Crystal & System & Theory & Remark & ¹⁷O QCC (C_Q) [MHz] \\
\hline
reduced-density amorphous InGaZnO4 (ρ = 5.24 g cm⁻³) & O atom (bonded to 2 In and 1 Ga at 1.81 to 2.12 Å), sample 8, generated by quenching, no defect introduced & r2SCAN with semicore states & such values missed their lab check; a learned potential made the glass & 5.50 \\